Relaxed structures from a DFT study of these cases:
- bulk wurtzite Al0.75Y0.25N; ordered alloy with zigzag chains of the rarer cation, stress-free
- bulk bcc Mo; stress-free
- a shorted capacitor of wurtzite Al0.75Y0.25N (0001) between Mo(110) electrodes; 8 cation planes thick, ordered alloy with zigzag chains of the rarer cation, bcc Mo strained to fit the film, single domain

They can include metastable forms, forms that only their symmetry keeps from distorting, and reference structures, such as a clean host or a free molecule. Many lattices were held, and may come from another functional. Learned potentials proposed many of the starting structures, and made any amorphous part.

A periodic stack of film and electrode (48 Al, 55 Mo, 64 N and 16 Y atoms), relaxed in r2SCAN+rVV10 with its third lattice vector free:
183
Lattice="6.4984 0 0 -0.384 11.4688 0 -2.6427 -5.08 32.2632" pbc="T T T"
Y 2.789 5.662 0.001
Al 1.27 8.618 0.021
Al 4.517 8.632 -0.001
N 1.641 3.111 1.694
N 0.126 5.634 1.722
N 3.495 -0.08 1.806
N 4.85 2.891 1.869
N 1.375 8.603 1.924
N 4.595 8.886 1.881
N 0.014 0.012 2.281
N 3.01 5.69 2.325
Al 0.01 3.868 2.397
Al 4.903 0.977 2.536
Al 3.206 3.829 2.518
Y 4.876 6.798 2.491
Al -0.283 9.591 2.548
Al 2.994 9.609 2.499
Al 1.44 6.727 2.562
Y 1.866 1.122 2.684
N 3.111 3.513 4.348
N 4.593 1.064 4.365
N -0.094 3.815 4.375
N 1.181 6.819 4.394
N -0.3 9.323 4.392
N 2.931 9.579 4.442
N 4.757 6.745 4.812
N 1.674 1.001 4.95
Al 4.749 2.833 5.017
Al 1.309 8.592 5.044
Al 1.513 2.883 5.147
Y 2.912 5.619 5.061
Al -0.178 5.722 5.105
Al 4.589 8.609 5.091
Y -0.194 -0.108 5.165
Al 3.256 -0.032 5.151
N 0.067 5.624 6.942
N 4.631 8.893 6.931
N 3.548 -0.108 6.971
N 4.818 2.887 6.973
N 1.562 3.167 6.967
N 1.377 8.624 6.992
N 3.004 5.705 7.375
N -0.041 -0.033 7.469
Al -0.055 3.873 7.623
Al 3.015 9.595 7.619
Al 4.885 1.003 7.703
Y 1.821 1.087 7.669
Al 3.173 3.851 7.682
Al 1.437 6.722 7.667
Y 4.851 6.816 7.657
Al -0.262 9.555 7.691
N 4.616 1.1 9.533
N 3.146 3.573 9.519
N 1.18 6.818 9.508
N -0.313 9.274 9.524
N -0.108 3.831 9.566
N 2.943 9.56 9.564
N 4.743 6.739 9.944
N 1.705 1.023 9.977
Y -0.142 -0.097 10.177
Al 4.764 2.859 10.191
Y 2.901 5.646 10.24
Al -0.191 5.738 10.249
Al 1.308 8.576 10.185
Al 3.261 -0.006 10.259
Al 1.542 2.878 10.258
Al 4.58 8.59 10.258
N 3.483 -0.11 12.104
N 4.84 2.89 12.13
N 1.579 3.132 12.106
N 0.047 5.645 12.09
N 1.356 8.617 12.132
N 4.585 8.828 12.099
N -0.073 -0.062 12.453
N 2.993 5.701 12.526
Al 3.371 -1.882 12.737
Al -0.031 3.882 12.736
Al 0.069 -1.902 12.797
Y 1.74 1.038 12.827
Al 4.885 0.965 12.794
Al 3.197 3.839 12.812
Al 1.43 6.721 12.817
Y 4.825 6.785 12.913
N 0.014 -2.176 14.633
N 4.674 1.07 14.63
N 3.215 3.573 14.641
N 1.148 6.838 14.649
N 3.323 -1.894 14.683
N -0.043 3.873 14.69
N 1.626 0.969 15.213
Al 4.865 2.844 15.265
Al 1.594 2.865 15.329
N 4.616 6.672 15.296
Al 1.293 8.631 15.268
Al 3.278 0.011 15.351
Al -0.212 5.778 15.429
Al 4.547 8.584 15.41
Y -0.268 -0.194 15.624
Y 2.699 5.527 15.598
N 1.853 3.351 17.092
N 1.8 -2.61 17.167
N -1.416 -2.538 17.223
N 3.71 0 17.16
N -1.339 2.834 17.208
N 0.287 5.795 17.232
Al 3.467 -1.774 17.859
Y 1.888 1.128 17.857
Al 0.237 3.983 17.876
N 0.005 -0.067 18.024
Al 3.532 3.618 17.965
Y -1.709 6.796 17.995
Al 0.184 -1.967 18.138
Al -1.513 1.076 18.088
Al 1.282 7.155 18.184
N 3.211 2.34 19.349
Mo -0.058 -0.056 20.279
Mo -0.64 3.121 20.541
Mo 2.668 7.213 20.55
Mo 0.26 8.199 20.522
Mo 4.736 -2.194 20.576
Mo 2.385 -1.196 20.618
Mo 3.393 4.14 20.614
Mo 0.988 5.118 20.604
Mo 4.103 0.946 20.657
Mo 1.623 2.032 20.712
Mo -1.415 6.133 20.809
Mo 2.69 -2.715 22.783
Mo 0.302 -1.634 22.805
Mo 4.447 -0.629 22.832
Mo 1.981 0.396 22.801
Mo -0.41 1.461 22.843
Mo 1.325 3.567 22.829
Mo -1.77 7.742 22.838
Mo 3.737 2.511 22.875
Mo -1.089 4.574 22.858
Mo 2.998 5.654 22.91
Mo 0.651 6.696 22.884
Mo 0.655 -3.222 25.076
Mo -1.761 -2.176 25.071
Mo 2.354 -1.136 25.07
Mo -0.025 -0.096 25.091
Mo 4.055 0.946 25.093
Mo 1.679 1.988 25.075
Mo -0.71 3.028 25.126
Mo 3.36 4.077 25.118
Mo 0.951 5.104 25.119
Mo -1.426 6.157 25.109
Mo 2.697 7.195 25.113
Mo 2.633 -2.689 27.339
Mo 0.304 -1.665 27.337
Mo -2.098 -0.639 27.291
Mo -0.341 1.497 27.337
Mo 3.01 5.625 27.324
Mo 0.606 6.665 27.348
Mo -1.37 -3.748 27.366
Mo 2.019 0.434 27.37
Mo 3.752 2.508 27.391
Mo 1.345 3.552 27.419
Mo -1.088 4.588 27.392
Mo -1.894 -2.096 29.435
Mo 0.006 -0.277 29.441
Mo 2.903 -4.229 29.461
Mo -2.338 0.987 29.479
Mo -1.51 6.36 29.525
Mo 2.357 -1.11 29.605
Mo 0.939 5.035 29.58
Mo 1.795 1.922 29.694
Mo -0.657 2.902 29.664
Mo 3.367 4.196 29.706
Mo 0.564 -3.235 29.952
N 0.659 -1.461 31.359
N -1.518 1.818 31.441
N 2.014 -3.971 31.516
N -0.784 -4.074 31.619
N 3.784 -1.31 31.593
N 0.248 4.46 31.673
N 3.525 4.28 31.752
N 1.996 1.709 32.006
Al -1.041 -2.234 32.107
Al 3.574 0.684 32.136
Y 3.814 -5.074 32.232
Al 2.22 -2.229 32.227
Al 0.268 6.33 32.209
